Computed values

We ran PET-OMAD-S (machine-learned potential) on K₂H₂S (I4/mmm) and found that its formation energy from the elements is -0.65 eV atom⁻¹.